the gas-phase reaction ZrPh(NMe2)3 → Zr(NMe2)3 + Ph
functional: ωB97M-V//PBE0-D3(BJ)
remark: not checked against measurements
bond dissociation energy at 298 K (as an enthalpy): 361.6 kJ mol⁻¹
reaction free energy at 298 K and 1 bar: 310 kJ mol⁻¹
reaction free energy at 500 K and 1 bar: 273 kJ mol⁻¹
reaction free energy at 700 K and 1 bar: 236 kJ mol⁻¹

the gas-phase reaction Zr(NMe2)3(SH) → Zr(NMe2)3 + SH
functional: r²SCAN-D4//PBE0-D3(BJ)
remark: not checked against measurements
bond dissociation energy at 298 K (as an enthalpy): 394.5 kJ mol⁻¹

the gas-phase reaction GeHEt3 → GeHEt2 + Et
functional: PBE0-D3(BJ)
bond dissociation energy at 298 K (as an enthalpy): 304.7 kJ mol⁻¹
molar reaction entropy Δ_rS_m at 298 K and 1 bar: 202 J/(mol K)

gas-phase reaction WOF4 → WOF3 + F
functional: ωB97M(2)//PBE0-D3(BJ)
bond dissociation energy at 298 K (as an enthalpy): 537.4 kJ mol⁻¹

gas-phase reaction SeMe(NMe2) → SeMe + NMe2
functional: CCSD(T)//PBE0-D3(BJ)
remark: not checked against measurements
bond dissociation energy at 298 K (as an enthalpy): 205.6 kJ mol⁻¹

gas-phase reaction SbMe2F → SbMe2 + F
functional: ωB97M-V//PBE0-D3(BJ)
bond dissociation energy at 298 K (as an enthalpy): 457.5 kJ mol⁻¹
reaction free energy at 298 K and 1 bar: 418 kJ mol⁻¹
reaction free energy at 500 K and 1 bar: 391 kJ mol⁻¹
reaction free energy at 700 K and 1 bar: 365 kJ mol⁻¹

gas-phase reaction GeH2 → GeH + H
functional: CCSD(T)//PBE0-D3(BJ)
bond dissociation energy at 298 K (as an enthalpy): 288.0 kJ mol⁻¹

gas-phase reaction TiCl3(OSiH3) → TiCl2(OSiH3) + Cl
functional: ωB97M(2)//PBE0-D3(BJ)
bond dissociation energy at 298 K (as an enthalpy): 388.0 kJ mol⁻¹

gas-phase reaction Ge(OtBu)4 → Ge(OtBu)3 + OtBu
functional: r²SCAN-D4//PBE0-D3(BJ)
remark: not checked against measurements
bond dissociation energy at 298 K (as an enthalpy): 360.5 kJ mol⁻¹

the gas-phase reaction La(SMe)3 → La(SMe)2 + SMe
functional: ωB97M-V//PBE0-D3(BJ)
remark: not checked against measurements
bond dissociation energy at 298 K (as an enthalpy): 382.8 kJ mol⁻¹
reaction free energy at 298 K and 1 bar: 329 kJ mol⁻¹
reaction free energy at 500 K and 1 bar: 290 kJ mol⁻¹
reaction free energy at 700 K and 1 bar: 251 kJ mol⁻¹

gas-phase reaction P(OEt)3 → P(OEt)2 + OEt
functional: r²SCAN-D4//PBE0-D3(BJ)
remark: not checked against measurements
bond dissociation energy at 298 K (as an enthalpy): 356.1 kJ mol⁻¹

gas-phase reaction IrCp(CO)(thf) → IrCp(CO) + THF, thf: tetrahydrofuran
functional: r²SCAN-D4//PBE0-D3(BJ)
remark: not checked against measurements; a ground state's spin is unsure
bond dissociation energy at 298 K (as an enthalpy): 94.2 kJ mol⁻¹

gas-phase reaction SiH3(NMe2) → SiH3 + NMe2
functional: ωB97M(2)//PBE0-D3(BJ)
remark: not checked against measurements
bond dissociation energy at 298 K (as an enthalpy): 380.8 kJ mol⁻¹

gas-phase reaction VOF3 → VOF2 + F
functional: r²SCAN-D4//PBE0-D3(BJ)
bond dissociation energy at 298 K (as an enthalpy): 521.3 kJ mol⁻¹

gas-phase reaction GaH2(SiH3) → GaH2 + SiH3
functional: r²SCAN-D4//PBE0-D3(BJ)
remark: not checked against measurements
bond dissociation energy at 298 K (as an enthalpy): 270.5 kJ mol⁻¹

gas-phase reaction HfF2Cl2 → HfFCl2 + F
functional: r²SCAN-D4//PBE0-D3(BJ)
remark: not checked against measurements
bond dissociation energy at 298 K (as an enthalpy): 660.5 kJ mol⁻¹